Zr3TaC2N2 (R-3m) by DFT-r2SCAN => unit-cell parameter a 3.240 angstrom, unit-cell parameter c 31.77 angstrom
NaLi2AgIn2Ga2S8 (C2) by mTASK (remark: doubtful) => directionally averaged hole effective mass (harmonic mean) 0.862 m₀
LuAgTe2 (P-42_1m), (100) surface plane, slab thickness = 13.7 Å by r²SCAN+SOC => CBM depth below vacuum 4.42 eV
Lu2ZnO4 (C2/m), neutral interstitial lutetium (Lu(i)), relative to the pure elements, supercell of 28 atoms by WC (remark: doubtful: it includes the strain energy of another functional's geometry) => E_f -1.05 eV